First-principles data

| compound | space group | case | theory | remark | conductance per unit width in the ballistic limit [G₀/nm] | area-specific ballistic conductance G_bal/A [×10¹⁵ S/m²] | Sharvin conductance per unit area relative to the bulk value | electrical conductivity normalized to the bulk value for the same constant relaxation time | ballistic conductance normalized to the clean-film value in the same crystallographic direction |
|---|---|---|---|---|---|---|---|---|---|
| AlNi | Pm-3m | freestanding (110) thin film (t = 0.61 nm), thickness: 3 atomic layers, top-side adsorbate: ordered N at 8.6 atoms/nm², temperature: 300 K, transport direction: [001] | r2SCAN | not checked against measurements; the adsorbed layer is unstable against desorbing as molecules | 5.30 | 0.677 | 0.685 | 0.383 | 0.570 |